DFT results

| crystal | system | theory | remark | binding energy offset of the indium 3d5/2 photoemission peak from the substrate's own peak [eV] | initial-state contribution to the substrate-referenced indium 3d5/2 binding-energy shift [eV] | core-hole screening contribution to the In 3d5/2 BE shift relative to the substrate signal [eV] |
|---|---|---|---|---|---|---|
| bare InP(110) | surface In atom (bonded to 3 P, and to O of the adsorbate; 0.5 Å below the adsorbate-free surface's top heavy atom) beside intact adsorbed RuO4, coverage 0.68 per nm² | r2SCAN ΔSCF on r2SCAN+rVV10 geometries | its lab check passed, but had no case like this; partly dissociated, with a bond stretched by over 18%; at best metastable, as a reacted form is lower | 0.21 | 0.07 | 0.14 |